Simulation summary

At the a mean-field microkinetic model on r2SCAN+rVV10//rev-vdW-DF2 (worse than guessing on published processes) level, NbSi₂ thermal ALD with alternating NbF₅ and SiH₄ pulses, NbF₅ first, on Si-terminated NbSi₂(10-12) (doses: 10 Pa for 2 s then 100 Pa for 10 s, with 5 s purges) (remark: this model missed its lab check; saturation is unsure, as dense layers rebuild the surface; self-limited growth, off the film's composition) shows a net Nb growth per cycle (100 °C) of 2.4 atoms/nm² and a net Si growth per cycle (100 °C) of 1.5 atoms/nm².